Simulation summary

hexagonal La$_2$O$_3$ (space group P$\bar{3}$m1, trigonal), vacancy on the O sublattice paired with a F substitutional on O, charge -2, spin 3/2, on the O site with 6 La at a mean 2.73 Å and the O site with 4 La at a mean 2.39 Å, about Cs symmetry, nucleus: La with 6 O at 2.40 to 3.05 Å, 3.76 Å from the atom with the most spin
functional: DFT-HSE06
remark: hardly checked against measurements for such a metal; the ground state is unsure; the orbital term is left out, and may be large; the isotropic part lacks core polarization
¹³⁹La Fermi contact hyperfine coupling: 33.2 MHz
¹³⁹La dipolar hyperfine term A$_{dip}$ (A∥ = A$_{iso}$ + 2A_dip): -2.57 MHz

monoclinic ZrO2 (space group P21/c), La on Zr's site next to Nb on Zr's site, charge -1, spin 1/2, about C1 symmetry, nucleus: La with 7 O at 2.27 to 2.45 Å, part of the defect, 3.37 Å from the atom with the most spin
functional: DD-PBE0 on HSE06 geometries
remark: hardly checked against measurements for such a metal; the isotropic part lacks core polarization
¹³⁹La Fermi contact hyperfine coupling: 2.33 MHz
¹³⁹La dipolar hyperfine term A$_{dip}$ (A∥ = A$_{iso}$ + 2A_dip): 0.60 MHz